crystal; case; functional; remark; transition-state energy relative to the isolated neutral dangling bond and gas-phase H2S [eV]
trivalent Si center back-bonded to two Si atoms and one O atom near the interface of Si(001)/SiO2/HfO2; 0.6 Å into the Si from interface 1, the upper (001) face of Si against SiO2, total charge 0, reaction: Si• + H2S → Si-SH + H; HISS; "one path at one site in one model; the released atom ends up bonded, not free; more than one step, with one saddle converged; not checked against measurements"; 1.27